InGaZnO4 [P2/m], complex formed by the indium vacancy and a tungsten atom occupying an indium lattice site, Ga and Zn ordered in rows, charge +2, spin 1, on the In site with 6 O at a mean 2.19 Å and the In site with 6 O at a mean 2.19 Å, about C2 symmetry, nucleus: O with 2 Ga at 1.87 to 2.20 Å and 2 Zn at 1.97 Å, 2.94 Å from the atom with the most spin, mean of 2 alike | DD-PBE0 on HSE06 geometries | isotropic ¹⁷O hyperfine coupling a: -1.82 MHz | axial ¹⁷O hyperfine coupling b (A∥ = a + 2b): -2.29 MHz | net spin on the atom (in its Voronoi cell): 0.023 electrons